Calculations on NbPtNi2Si4 (space group Pm) with GGA-PBEsol yield a mean distance from the Nb site to its 16 nearest neighbours of 3.018 Å.